First-principles data

revPBE run on WNi (space group Pm-3m) (remark: doubtful: the cell is unstable against strain in DFT) finished: elastic constant C11 = 137.9 GPa, elastic constant C12 = 333.6 GPa, elastic constant C44 = 95.53 GPa
DFT-PBEsol run on Heusler TiPd2Sn (remark: doubtful: the cell is unstable against strain in DFT) finished: elastic constant C11 = 151.9 GPa, elastic constant C12 = 175.8 GPa, elastic constant C44 = 74.04 GPa
SevenNet-l3i5 (machine-learned potential) run on ZrGa2Al (space group Fm-3m) (remark: doubtful: the cell is unstable against strain in DFT) finished: elastic constant C11 = 23.61 GPa, elastic constant C12 = 95.44 GPa, elastic constant C44 = -31.22 GPa
SevenNet-0 (machine-learned potential) run on TiNi2Pt (space group Fm-3m) (remark: doubtful: the cell is unstable against strain in DFT) finished: elastic constant C11 = 143.3 GPa, elastic constant C12 = 183.9 GPa, elastic constant C44 = -18.79 GPa
DFT (r2SCAN) run on Pb (space group I4_1/amd) (remark: doubtful: the cell is unstable against strain in DFT) finished: elastic constant C11 = -8.39 GPa, elastic constant C12 = 114.6 GPa, elastic constant C13 = 26.12 GPa, elastic constant C33 = 74.43 GPa, elastic constant C44 = 6.82 GPa
EAM (force field) run on CoAgAl2 (space group Fm-3m) finished: elastic constant C11 = 25.36 GPa, elastic constant C12 = 79.58 GPa, elastic constant C44 = 27.17 GPa
SevenNet-l3i5 (machine-learned potential) run on Mo2TaC2N (space group P-3m1) finished: elastic constant C11 = 375.9 GPa, elastic constant C12 = 229.6 GPa, elastic constant C13 = 250.5 GPa, elastic constant C33 = 368.7 GPa, elastic constant C44 = 0.25 GPa
DFT-PBEsol run on HfSiC2 (space group R3m) (remark: doubtful: the cell is unstable against strain in DFT) finished: elastic constant C11 = 291.5 GPa, elastic constant C12 = 97.86 GPa, elastic constant C13 = 99.72 GPa, elastic constant C33 = 373.7 GPa, elastic constant C44 = -15.18 GPa
SevenNet-l3i5 (machine-learned potential) run on NaAg2Sb (space group Fm-3m) finished: elastic constant C11 = 45.47 GPa, elastic constant C12 = 48.18 GPa, elastic constant C44 = 13.88 GPa
PET-OMat-S (machine-learned potential) run on CsIn (space group Fd-3m) finished: elastic constant C11 = 14.25 GPa, elastic constant C12 = 10.34 GPa, elastic constant C44 = -5.03 GPa
DFT-PBEsol run on AgBiO2 (space group R-3m) (remark: doubtful: the cell is unstable against strain in DFT) finished: elastic constant C11 = 167.0 GPa, elastic constant C12 = 121.5 GPa, elastic constant C13 = 82.91 GPa, elastic constant C33 = 94.37 GPa, elastic constant C44 = -13.05 GPa
PET-OMAD-S (machine-learned potential) run on TlScSe2 (space group I4/mcm) (remark: doubtful: the cell is unstable against strain in DFT) finished: elastic constant C11 = 31.78 GPa, elastic constant C12 = 9.41 GPa, elastic constant C13 = 19.21 GPa, elastic constant C33 = 87.79 GPa, elastic constant C44 = -79.24 GPa